Calculated properties

According to r²SCAN, TaNb2MoCo8 [Cm] has an a of 8.261 Å, a unit-cell parameter b of 4.769 Å and a unit-cell parameter c of 8.271 Å.
At the HSE06 level, a (0001)-oriented surface of V2Mo2Al3 [R-3m] (d_slab = 12.3 Å) shows a theoretical bandgap energy of 0.00 eV.
At the r²SCAN level, a (110)-oriented surface of Mg2ScPd [F-43m] (d_slab = 9.4 Å) shows a density of states within about 0.2 eV of the Fermi energy of 0.761 states/eV per atom.
At the HSE06 level, a (001) film of YCoAl2 (about 14 Å thick, with Ga for the outermost Al) shows a density of states within about 0.2 eV of the Fermi energy of 0.437 states/eV per atom.